At the DFT (LDA) level, trigonal RbNaZn2Sb2 (rubidium sodium zinc antimonide) (P-3m1) shows a volume per atom of 27.0 A^3/atom.
At the DFT-r2SCAN level, tetragonal K2Li2SSe (P4mm) shows a lattice parameter a of 4.403 Å, a lattice parameter c of 7.099 Å, a D_calc of 2.451 g cm⁻³, a ⟨d_NN⟩ of 2.796 Å and an average distance from Li to its 4 nearest neighbors of 2.583 Å.
According to MACE-MPA-0 (machine-learned potential), orthorhombic BiSbIn2O6 (Pmn21) has a modulus of rigidity (Hill average) of 48.81 GPa, a Young's modulus (Voigt–Reuss–Hill average) of 128.5 GPa, a max. Γ phonon freq. (computed cell) of 535.9 1/cm, a mixing energy relative to BiInO3 and SbInO3 in the Pnma structure of 2.778 meV per atom, a VRH Poisson's ratio of 0.316 and a polycrystalline P-wave velocity of 4.843 km s⁻¹.
At the HSE03 level, orthorhombic Nb-Mn compound Nb3Mn (Cmmm) shows a wavenumber of the lowest-lying optical phonon at the Brillouin zone centre (negative if imaginary) of 110.7 1/cm.
At the DFT-r2SCAN level, tetragonal Pt-Rh compound Pt5Rh (P4/mmm) shows a ρλ along the c-axis of 5.934 10⁻¹⁶ Ω m².
According to DFT-HSE06, tetragonal Sc-V-Zn compound Sc2VZn (P4/mmm) (at the lattice parameters of Sc2NbZn) has a theoretical electronic band gap of 0.00 eV.
According to PET-OMat-S (machine-learned potential), W2GeC (P63/mmc) has a modulus of rigidity (Hill average) of 78.60 GPa, a Young's modulus (Voigt–Reuss–Hill average) of 211.8 GPa, a single-crystal elastic constant C11 of 299.8 GPa, a single-crystal elastic constant C12 of 167.8 GPa, a single-crystal elastic constant C13 of 198.1 GPa and a single-crystal elastic constant C33 of 378.7 GPa.
At the DFT-PBEsol level, cubic SrLu2S4 (strontium lutetium sulfide) (Fd-3m) (remark: doubtful) shows a m_h* (harmonic average over directions) of 0.963 m0.